{"compound": "diamond cubic elemental silicon", "system": "Sn–Si complex (Sn_Si–Si_i)", "method": "HSE06 hybrid DFT", "transition level above valence band (+2/0) [eV]": 0.74, "transition level below conduction band (+2/0) [eV]": 0.41, "transition level above valence band (0/-1) [eV]": 1.12, "transition level below conduction band (0/-1) [eV]": 0.02}
{"compound": "monoclinic Y4BaSi5O17", "space_group": "No. 11", "system": "substitutional Zr impurity at the Y site (ZrY), site 4f at 0.35 0.66 0.02", "method": "r2SCAN with HSE06 band edges", "transition level above valence band (+1/0) [eV]": 5.29, "transition level below conduction band (+1/0) [eV]": 1.35, "transition level above valence band (0/-1) [eV]": 6.43, "transition level below conduction band (0/-1) [eV]": 0.21}
{"compound": "orthorhombic HfRbF5", "space_group": "No. 64", "system": "H interstitial defect (H_i)", "method": "DD-RSH-CAM", "transition level above valence band (+1/-1) [eV]": 9.16, "transition level below conduction band (+1/-1) [eV]": 4.03}
{"compound": "delafossite AgRhO2", "space_group": "R-3m", "system": "Sr on Ag's site", "method": "HSE06 hybrid DFT", "remark": "further charges may be stable", "transition level above valence band (+1/0) [eV]": 2.06, "transition level below conduction band (+1/0) [eV]": 0.04}
{"compound": "h-boron nitride", "space_group": "No. 194", "system": "B-site vacancy (VB)", "method": "r2SCAN meta-GGA", "remark": "v_B can rearrange into a lower defect", "transition level above valence band (0/-1) [eV]": 1.06, "transition level above valence band (-1/-2) [eV]": 3.41}
{"compound": "rhombohedral germanium(II) telluride", "system": "Mg interstitial defect (Mg_i)", "method": "HSE06 hybrid DFT", "remark": "further charges may be stable", "transition level above valence band (+2/+1) [eV]": 0.73, "transition level below conduction band (+2/+1) [eV]": 0.00, "transition level above valence band (+1/0) [eV]": 0.73, "transition level below conduction band (+1/0) [eV]": 0.00}
{"compound": "zinc-blende AlAs", "space_group": "F-43m", "system": "Ti on Al's site", "method": "HSE06 hybrid DFT", "transition level above valence band (+1/0) [eV]": 0.72, "transition level below conduction band (+1/0) [eV]": 1.38, "transition level above valence band (0/-1) [eV]": 1.75, "transition level below conduction band (0/-1) [eV]": 0.34}
{"compound": "cubic CdMg3Te4", "space_group": "No. 215", "system": "Te-on-Cd antisite (TeCd)", "method": "HSE06 hybrid DFT", "remark": "further charges may be stable", "transition level above valence band (+2/+1) [eV]": 0.44, "transition level below conduction band (+2/+1) [eV]": 2.32, "transition level above valence band (+1/0) [eV]": 0.77, "transition level below conduction band (+1/0) [eV]": 1.99, "transition level above valence band (0/-2) [eV]": 2.00, "transition level below conduction band (0/-2) [eV]": 0.76}
{"compound": "orthorhombic Na2Se3 (disodium triselenide)", "space_group": "No. 62", "system": "substitutional N impurity at the Se site (NSe), site 4c at 0.38 0.25 0.2", "method": "r2SCAN with HSE06 band edges", "remark": "further charges may be stable", "transition level above valence band (0/-1) [eV]": 1.02, "transition level below conduction band (0/-1) [eV]": 0.37}
{"compound": "α-NaFeO2-type HfSrN2", "system": "substitutional Al impurity at the Hf site (AlHf)", "method": "r2SCAN with HSE06 band edges", "transition level above valence band (+3/-1) [eV]": 0.42, "transition level below conduction band (+3/-1) [eV]": 0.77}
{"compound": "wurtzite gallium mononitride", "system": "Mn–Ga complex (Mn_Ga–Ga_i)", "method": "HSE06 hybrid DFT", "remark": "Mn_Ga–Ga_i(+1) has rearranged away from the named sites; Mn_Ga–Ga_i(0) has rearranged away from the named sites; at or just beyond a band edge in HSE06", "transition level above valence band (+1/0) [eV]": 3.27, "transition level below conduction band (+1/0) [eV]": -0.07}
{"compound": "orthorhombic ZnMg2SeS2", "space_group": "No. 36", "system": "Se-site vacancy (VSe)", "method": "HSE06 hybrid DFT", "transition level above valence band (+2/0) [eV]": 2.09, "transition level below conduction band (+2/0) [eV]": 1.72, "transition level above valence band (0/-1) [eV]": 3.67, "transition level below conduction band (0/-1) [eV]": 0.14, "transition level above valence band (-1/-2) [eV]": 3.78, "transition level below conduction band (-1/-2) [eV]": 0.04}
{"compound": "triclinic TiHf3O8", "space_group": "No. 2", "system": "substitutional Cr impurity at the Hf site (CrHf), site 2i at 0.22 0.79 0.77", "method": "r2SCAN with HSE06 band edges", "transition level above valence band (+2/+1) [eV]": 1.07, "transition level below conduction band (+2/+1) [eV]": 3.52, "transition level above valence band (+1/0) [eV]": 1.47, "transition level below conduction band (+1/0) [eV]": 3.12, "transition level above valence band (0/-1) [eV]": 2.00, "transition level below conduction band (0/-1) [eV]": 2.58}
{"compound": "Li8N2Te", "space_group": "I41md", "system": "N vacancy", "method": "HSE06 hybrid DFT", "transition level above valence band (+3/+2) [eV]": 0.08, "transition level below conduction band (+3/+2) [eV]": 3.31, "transition level above valence band (+2/+1) [eV]": 0.85, "transition level below conduction band (+2/+1) [eV]": 2.53, "transition level above valence band (+1/0) [eV]": 2.90, "transition level below conduction band (+1/0) [eV]": 0.49}
{"compound": "Mg2CdS3", "space_group": "Fdd2", "system": "Li on Mg's site, site 8a at 0 0 0.5", "method": "r2SCAN with HSE06 band edges", "transition level above valence band (0/-1) [eV]": 1.01, "transition level below conduction band (0/-1) [eV]": 2.56}
{"compound": "HfZrO4", "space_group": "Pc", "system": "F on O's site next to a vacancy of Zr, an ordered alloy", "method": "PBE0", "remark": "F_O–v_Zr can rearrange into a lower defect", "transition level above valence band (-1/-3) [eV]": 2.09}